DFT results

* surface step Ru(CH2CHCH2)2* + O* → Ru(CH2CHCH2)* + CH2CHCH2O* on the (0001) face of ruthenium: r2SCAN+rVV10//rev-vdW-DF2 (remark: the same calculation in rev-vdW-DF2 missed its lab check; the path may rise further; a lower path, on which other bonds change too, may exist; the barrier may be far too high, as the path may not begin at the reactant's lowest pose; only an estimate, as no saddle converged) activation barrier from the separately adsorbed reactants 2.15 eV
* Al(CH3)3(a) + MoOF4(a) → Al(CH3)3F(a) + MoOF3(a) on a Mo(110) surface: optB88-vdW//rev-vdW-DF2 (remark: the same calculation in rev-vdW-DF2 missed its lab check; the barrier may be too low, as DFT didn't follow the whole path) activation barrier from the separately adsorbed reactants 0.28 eV